Simulation summary

Zn10Si9As12P4Te4 (space group I-4) by r2SCANh (remark: without LO-TO splitting) → highest optical phonon frequency at Γ 474 1/cm
Mo3V2O14 (space group #31) by r2SCAN+U (remark: without LO-TO splitting) → highest optical phonon frequency at Γ 1016 1/cm
Nb3Ta2Cs5O10F10 (space group #7) by DFT-r2SCAN (remark: without LO-TO splitting) → highest optical phonon frequency at Γ 946 1/cm
Nb4Ti5Al2Li4O25 (space group #1) by HSEsol (remark: without LO-TO splitting) → highest optical phonon frequency at Γ 1051 1/cm
GaSi4As (space group #19) by r2SCANh (remark: without LO-TO splitting) → highest optical phonon frequency at Γ 492 1/cm
BSO4F (space group #143) by DFT-r2SCAN (remark: without LO-TO splitting) → highest optical phonon frequency at Γ 1417 1/cm
TiHfO4 (space group #13) by DFT-r2SCAN (remark: without LO-TO splitting) → highest optical phonon frequency at Γ 804 1/cm
BiNaSe2 (space group #166) by DFT-r2SCAN (remark: without LO-TO splitting) → highest optical phonon frequency at Γ 169 1/cm
TiFe2O5 (space group #9) by r2SCAN+U (remark: without LO-TO splitting) → highest optical phonon frequency at Γ 751 1/cm
Ca4CrV3O12 (space group P-1) by r2SCAN+U (remark: without LO-TO splitting) → highest optical phonon frequency at Γ 772 1/cm
TaTiBaTlO6 (space group #160) by r2SCANh (remark: without LO-TO splitting) → highest optical phonon frequency at Γ 841 1/cm
BAsO3 (space group #33) by DFT-r2SCAN (remark: without LO-TO splitting) → highest optical phonon frequency at Γ 1399 1/cm